First-principles data

compound & symmetry & case & functional & remark & result \\
\hline
Ba3LaS4 & P2/c & (010) surface, 8.7 Å film & r²SCAN & - & WF 1.37 eV \\
Hf4MoPd(101) surface & P4/mmm & 9.4 Å film & GGA-PBEsol & - & DOS near E_F (about ±0.2 eV) 1.240 states/eV per atom \\
MgPb2SSe2(11-20) surface & P3m1 & 4.1 Å film & r2SCAN+rVV10+SOC & doubtful: it includes the strain energy of another functional's geometry & surface formation energy 0.31 J m-2 \\
Ag2Zn2Sn & P4/mbm & - & HSE & doubtful: it includes the strain energy of another functional's geometry & E_f 0.08 eV atom⁻¹ \\
B5N4P & I-4 & - & GGA-PBEsol & doubtful & average electron effective mass 0.36 m0 \\
LaAuSn(110) surface & F-43m & 7.3 Å film & r²SCAN & - & calculated VBM–CBM gap 0.00 eV \\
Ag5Sn & R32 & - & rev-vdW-DF2 & - & DOS near E_F (about ±0.4 eV) 0.281 states/eV per atom \\
Hf3Mn2Ir & P4/mmm & Cr substituting for Mn, 1 in 8 & r²SCAN & - & ΔE_sub 0.11 eV \\
Cu3IrIn8 & Pm-3m & - & r2SCAN+D3(BJ)-ATM+SOC & - & E_f -0.12 eV atom⁻¹ \\
Pt5B2 & P-1 & neutral B monovacancy (V(B)), 28-atom cell & GGA-PBEsol & - & DOS near E_F (about ±0.4 eV) 0.413 states/eV per atom \\
Fe5Al8 & I-43m & - & r2SCAN+rVV10 & - & DOS near E_F (about ±0.4 eV) 0.347 states/eV per atom; DOS spin polarization near E_F -32.46 %; highest spin moment of any atom 2.181 μB \\
Pd5AgSn3 & P63/mcm & (11-20) surface, 7.9 Å film & HSE12s & - & calculated VBM–CBM gap 0.00 eV \\
Cs6Fe2O5 & Cm & Cr on the Fe site (Cr(Fe)) (site 1 of 2), 1 in 4 & GGA-PBEsol & - & length of lattice vector a 7.396 Å; unit-cell edge length b 12.04 Å; unit-cell parameter c 7.273 Å; average of the 3 shortest interatomic distances from the doping site 1.751 Å; relative change in volume per atom 0.518 % \\
KNaZnO2(110) surface & C2/c & 9.7 Å film & SCAN+rVV10 & - & calculated direct band gap 1.890 eV \\
Hf2Pt2AlSb & Fdd2 & - & r²SCAN & - & length of lattice vector a 8.860 Å; unit-cell edge length b 8.866 Å; unit-cell parameter c 12.53 Å \\
rhombohedral BiAlO3 & R3c & Ta on the Al site (Ta(Al)), 1 in 8 & r²SCAN & - & ΔE_sub 2.61 eV \\
CdSn2I6 & C2/m & - & HSE06+D3 & - & calculated VBM–CBM gap 2.39 eV \\
Hf3Zn2(101) surface & P4/mmm & 9.5 Å film & GGA-PBEsol & - & DOS near E_F (about ±0.2 eV) 0.893 states/eV per atom \\
SrSnSeTe & Pmm2 & Ag on the Sr site (Ag(Sr)), 1 in 8 & r²SCAN & - & calculated largest eigenvalue gap in the neighborhood of the Fermi level 0.485 eV; calculated energy separation between the highest filled and lowest empty states 0.000 eV \\
MnAsS4 & - & Si on the As site (Si(As)) in a sheet, 1 in 6 & HSE & - & DOS near E_F (about ±0.4 eV) 0.147 states/eV per atom; DOS spin polarization near E_F 1.70 %; total magnetic moment per cell 14.01 μB; highest spin moment of any atom 3.220 μB \\
SbS2 & C2/m & sheet, 2 layers & r2SCAN+rVV10 & doubtful & ionization potential 5.35 eV \\
Zn4S3Te & Amm2 & Bi on the Te site (Bi(Te)), 1 in 4 & r²SCAN & - & length of lattice vector a 3.879 Å; unit-cell edge length b 7.947 Å; unit-cell parameter c 11.30 Å; average of the 4 shortest interatomic distances from the doping site 2.605 Å; relative change in volume per atom 0.348 % \\
HgC4N2H4Br2(100) surface & C2/m & 11.9 Å film & GGA-PBEsol & - & calculated direct band gap 2.097 eV \\
Ta2NbSbO10 & Cm & N on the O site (N(O)) (site 2 of 8), 10% N & r²SCAN & doubtful: two programs disagree under PBEsol & highest spin moment of any atom 0.580 μB \\
Pt7Cu5 & C2/m & - & HSEsol & - & calculated VBM–CBM gap 0.00 eV \\
cubic Laves phase TiCr2 & - & Hf on the Cr site (Hf(Cr)), 1 in 16 & HISS & - & DOS near E_F (about ±0.4 eV) 0.461 states/eV per atom \\
A15 Nb3Ir & - & Ni on the Ir site (Ni(Ir)), 1 in 8 & r²SCAN & - & ΔE_sub 1.80 eV \\
Ca5MnSe6 & C2/m & Br on the Se site (Br(Se)) (site 2 of 2), 1 in 18 & r²SCAN & - & length of lattice vector a 7.169 Å; unit-cell edge length b 12.44 Å; unit-cell parameter c 7.165 Å; average of the 6 shortest interatomic distances from the doping site 3.071 Å; relative change in volume per atom -0.013 % \\
BiSbSe2Te & R3m & sheet, 2 layers & HSE06@PBE & - & ionization potential 5.68 eV \\
TaWSi4(110) surface & P4/mmm & 11.4 Å film & r2SCAN+SOC & - & WF 4.21 eV \\
MgAl2GeN4 & I-42m & - & GGA-PBEsol & - & lowest zone-center optical phonon frequency (negative if imaginary) 279.4 cm-1 \\
LiEuH3 & Pm-3m & Cu on the Li site (Cu(Li)), 1 in 7 & r²SCAN & - & DOS near E_F (about ±0.4 eV) 0.675 states/eV per atom; DOS spin polarization near E_F 99.97 %; total magnetic moment per cell 49 μB; highest spin moment of any atom 6.835 μB \\